Simulation summary

DD-PBE0 on HSE06 geometries run on α-alumina, C replacing Al adjacent to Ca replacing Al (C_Al–Ca_Al), charge -1, spin 1/2, about C1 symmetry, nucleus: O with 1 C at 1.34 Å, 2 Al at 1.89 to 2.10 Å and 1 Ca at 2.11 Å, 1.34 Å from the atom with the most spin finished: ¹⁷O isotropic hyperfine coupling constant = -41.4 MHz, ¹⁷O dipolar hyperfine coupling T (A∥ = a_iso + 2T) = -13.7 MHz, CQ(¹⁷O) = -8.91 MHz, spin-up minus spin-down electron count in the atom's Voronoi cell = 0.069 electrons
r²SCAN+rVV10//rev-vdW-DF2 run on Zr(CH3)2* + H* → Zr(CH3)* + CH4* step on the Si-terminated ZrSi2 (021) surface (cell axes ordered c < a < b) (remark: this method puts whole depositions too far uphill) finished: reaction energy for separately adsorbed reactants and products = 0.19 eV